When Rh2YB2C (space group I4/mmm) is calculated with DFT (LDA), the DOS near EF (about ±0.2 eV) is 0.346 states/eV per atom.
We ran MS-B86bl on PtMn2Ge (space group P4/mmm) and found that its DOS near EF (about ±0.2 eV) is 0.656 states/eV per atom, its mean carrier speed at the Fermi energy is 2.896 10⁵ m/s, its near-EF spin polarization is -0.73 % and its highest spin magnetic moment among all atomic sites is 2.838 μB.
When MgSr2Ba (space group Fm-3m) is calculated with hybrid DFT (HSE06) (remark: doubtful), the DOS near EF (about ±0.2 eV) is 0.741 states/eV per atom and the mean carrier speed at the Fermi energy is 3.769 10⁵ m/s.
When InBi (indium monobismuthide) (space group P4/nmm) (+0.75% shear strain between [100] and [001]) is calculated with DFT (r2SCAN) (remark: doubtful: it relaxed to a cell whose proportions differ from the given one's by over 8%), the DOS near EF (about ±0.2 eV) is 0.248 states/eV per atom, the mean carrier speed at the Fermi energy is 6.518 10⁵ m/s, the strain energy is 0.119 meV/atom and the tangential stress is 0.154 GPa.
When InAgAuPd (space group I-4m2) (-3.6% biaxial strain in the (100) plane, other dimensions held) is calculated with HISS, the DOS near EF (about ±0.2 eV) is 0.261 states/eV per atom, the mean carrier speed at the Fermi energy is 13.64 10⁵ m/s, the strain energy is 42.69 meV/atom and the mean biaxial stress (tension positive) is -12.34 GPa.
When Ta2Hf2C3 (space group I4/mmm) is calculated with DFT (LDA), the DOS near EF (about ±0.2 eV) is 0.564 states/eV per atom.
When Bi2LiLa (space group P4/nmm) is calculated with r2SCAN+SOC (remark: doubtful), the DOS near EF (about ±0.2 eV) is 0.231 states/eV per atom.
When Al5Rh3Pt2 (space group P4/mmm) is calculated with rSCAN, the DOS near EF (about ±0.2 eV) is 0.398 states/eV per atom.